Simulation summary

Formula & Symmetry & Case & Method & Remark & Result & observed \\
\hline
Ba$_{2}$Pd$_{7}$ZnP$_{3}$ & I$\bar{4}$m2 & - & r2SCAN & - & heat of formation -0.75 eV atom⁻¹ & - \\
GdInO3 & P63cm & interstitial F & r2SCAN & - & effective volume of one added fluorine atom 3.4 Å^3; F-induced change in net cell magnetic moment (one atom added) -0.28 Bohr magnetons & - \\
Sc$_{5}$Hf$_{5}$Ge$_{6}$ & Amm2 & - & r2SCAN+rVV10 & - & crystal elongation from the Wulff construction 1.02; flatness of the equilibrium crystal shape 1.199; average surface energy of the equilibrium crystal shape 1.88 J/m²; E$_{form}$ (5 nm NP) -0.551 eV atom⁻¹; Wulff crystal sphericity 0.95 & - \\
Ba(IO$_{3}$)$_{2}$ & C2/c & - & HSE06 & - & calculated smallest valence-to-conduction band separation at the same k-point 5.18 eV; calculated band-gap energy (incl. SOC) 5.06 eV; theoretical density 4.70 g/cm3; energy relative to competing phases -151 meV atom⁻¹ & density 5.23 g/cm³ (293 K) \\
TiMoN$_{2}$(001) surface & Pmmn & - & r2SCAN & on (001), next to Mo & r2SCAN activation energy for dissociation of adsorbed H$_{2}$O 0.58 eV; dissociative chemisorption energy of H$_{2}$O with fragments on neighbouring sites at the r²SCAN level -1.86 eV; r2SCAN transition-state energy for H$_{2}$O dissociation -0.183 eV & - \\
Y$_{4}$Ti$_{3}$GeO$_{14}$ & R$\bar{3}$m & - & an optimally tuned hybrid (PBE-based, with a spin-orbit correction) & - & calculated energy difference ΔE$_{g}$ between the smallest direct and fundamental band gaps using the optimally tuned (OT) hybrid 0.19 eV & - \\
La$_{4}$TaN$_{5}$ & I4 & - & r2SCAN & - & V/N 16.8 Å3/atom & - \\
Cu$_{2}$CdSiSe$_{3}$S & Pmn2$_{1}$ & - & HSE06 & - & calculated VBM–CBM gap 1.83 eV & - \\
YZrNi$_{8}$B$_{2}$(11$\bar{2}$2) surface & P6/mmm & spin polarisation off & r2SCAN & - & surface energy 2.24 J/m² & - \\
AgBi$_{4}$Te$_{7}$ & P$\bar{3}$m1 & - & r2SCAN+D4 & - & heat of formation -0.21 eV atom⁻¹ & - \\
Nd$_{10}$Bi$_{3}$Te$_{3}$ & P$\bar{6}$2m & - & r2SCAN+rVV10 & - & B$_{0}$ 63 GPa & - \\
Nd2Ir & Pnma & neutral Ir vacancy, Ir-rich & r2SCAN & - & formation enthalpy 2.61 eV & - \\
double perovskite Sr$_{2}$ScSbO$_{6}$ & P2$_{1}$/c & - & r2SCAN & - & shear elastic modulus 88 GPa; elastic modulus (E) 224 GPa & - \\
AlNbO$_{4}$ & P$\bar{4}$2$_{1}$m & - & r2SCAN & - & heat of formation -3.04 eV atom⁻¹ & - \\
Cd4SeS3 & Pmn21 & interstitial Co & r2SCAN+rVV10 & may include the filling of a band & E$_{b}$ of one added Co atom -2.71 eV & - \\
BaPt2Al & Pmmn & (100) surface & learned potential, on a structure that it relaxed and DFT didn't & - & E$_{ads}$ of CO (MLIP energy and geometry, no DFT relaxation) -1.41 eV & - \\
ordered Rb$_{0.5}$Li$_{0.5}$Cl & Cmcm & H interstitial (H$_{\mathrm{i}}$) & r2SCAN, against HSE06's band edges & - & defect donor level below the conduction band edge 2.56 eV; ionization energy of the deepest defect level, measured from the nearer band edge 2.56 eV; defect acceptor level above the valence band edge 3.99 eV; E$_{f}$(H_i⁺, E$_{F}$ = E$_{VBM}$) -1.11 eV & - \\
Ti63Bi & Fmm2 & - & r2SCAN & - & theoretical density 4.81 g/cm3; energy relative to competing phases 30 meV atom⁻¹; energy of cohesion 4.63 eV atom⁻¹; density of states at the Fermi energy 0.87 per eV per atom & - \\
CaSnSe$_{2}$ & P4/mmm & - & r2SCAN & - & V/N 26.8 Å3/atom & - \\
MnNi$_{4}$ & Cmmm & - & revTPSS & - & largest atom-resolved magnetic moment 3.19 Bohr magnetons; μ_0M_s 1.26 T; Fermi-level spin polarization magnitude 13 %; FM stabilisation energy against the most favourable competing order 19 meV per magnetic atom & Ni0.8Mn0.2 (alloy): ordered moment 0.98 μB (for Mn, 96 K, in 20 kOe field, neutron diffuse scattering), saturation moment per atom 0.43 μB (96 K, at elevated temperature, not extrapolated to 0 K, magnetization) \\
Pt2InSn2 & P63/mmc & - & r2SCAN & - & theoretical density 11.47 g/cm3; energy relative to competing phases 28 meV atom⁻¹; energy of cohesion 4.61 eV atom⁻¹; density of states at the Fermi energy 0.34 per eV per atom & - \\
Hf$_{5}$Ga$_{3}$ & P6$_{3}$/mcm & - & r2SCAN & the magnetic order is undecided & net magnetization 0.09 μB/atom & - \\
NaCdSbS$_{3}$ & C2/c & - & HSE06 & - & calculated smallest valence-to-conduction band separation at the same k-point 2.34 eV; calculated band-gap energy (incl. SOC) 2.19 eV & - \\
Sc$_{4}$Pd$_{2}$In$_{5}$ & P2/m & - & r2SCAN & - & shear elastic modulus 38 GPa; elastic modulus (E) 99 GPa & - \\